Compound	Symmetry	System	Functional	Result
ordered SnS0.5Te1.5	P-3m1	-	r2SCAN+rVV10	lowest q = 0 optical phonon frequency ν_opt (minus sign if imaginary) -81.63 1/cm
TiSiO4	F-43m	-	DFT (LDA)	lowest q = 0 optical phonon frequency ν_opt (minus sign if imaginary) 24.53 1/cm
Ti2MoZr6N3	C2/m	-3% uniaxial strain along [010], other dimensions held	DFT (r2SCAN)	lowest q = 0 optical phonon frequency ν_opt (minus sign if imaginary) 81.26 1/cm
Rh2PtIn	I4/mmm	-	PET-MAD-S 1.6 (machine-learned potential)	lowest q = 0 optical phonon frequency ν_opt (minus sign if imaginary) 131.7 1/cm
SrLiSb	P-6m2	-	AM05	lowest q = 0 optical phonon frequency ν_opt (minus sign if imaginary) 84.97 1/cm
Pb4PBiO	I4mm	on the lattice of Ba4PBiO	DFT (r2SCAN)	lowest q = 0 optical phonon frequency ν_opt (minus sign if imaginary) -129.4 1/cm
AlBN2	Pmc21	at 2 GPa	DFT (PBEsol)	lowest q = 0 optical phonon frequency ν_opt (minus sign if imaginary) 251.0 1/cm; isotropic average of the lattice thermal conductivity tensor at 300 K 81.87 W m⁻¹ K⁻¹; lattice thermal conductivity (κxx + κyy + κzz)/3 at 300 K with one isotope per element 83.24 W m⁻¹ K⁻¹
SrBi2ZrO6	R3	at 8 GPa	DFT (r2SCAN)	lowest q = 0 optical phonon frequency ν_opt (minus sign if imaginary) 95.49 1/cm; direction-averaged optical dielectric constant 5.401; orientationally averaged refractive index in the long-wavelength limit 2.324; extraordinary minus ordinary refractive index -0.098
Ga2Al3N5	Imm2	at 20 GPa	DFT (PBEsol)	lowest q = 0 optical phonon frequency ν_opt (minus sign if imaginary) 128.4 1/cm; isotropic average of the lattice thermal conductivity tensor at 300 K 136.5 W m⁻¹ K⁻¹; lattice thermal conductivity (κxx + κyy + κzz)/3 at 300 K with one isotope per element 146.9 W m⁻¹ K⁻¹
MgCd3SeSTe2	Pm	-	DFT (PBEsol)	lowest q = 0 optical phonon frequency ν_opt (minus sign if imaginary) 30.90 1/cm
Ca2RhNiZn	Imm2	at 3 GPa	hybrid DFT (HSE06)	lowest q = 0 optical phonon frequency ν_opt (minus sign if imaginary) 117.4 1/cm
WSSe	R3m	-	r2SCAN+D3(BJ)	lowest q = 0 optical phonon frequency ν_opt (minus sign if imaginary) 205.6 1/cm
MgAu2ZnGa	P3m1	-	PET-MAD-S 1.6 (machine-learned potential)	lowest q = 0 optical phonon frequency ν_opt (minus sign if imaginary) 56.32 1/cm
Sc2HfSe4	Cmmm	-	PET-OMat-S (machine-learned potential)	lowest q = 0 optical phonon frequency ν_opt (minus sign if imaginary) 74.46 1/cm
CdTiTeO6	P312	-	DFT (r2SCAN)	lowest q = 0 optical phonon frequency ν_opt (minus sign if imaginary) 89.67 1/cm
RbPbIrH6	P3m1	-	PET-OMat-S (machine-learned potential)	lowest q = 0 optical phonon frequency ν_opt (minus sign if imaginary) 73.35 1/cm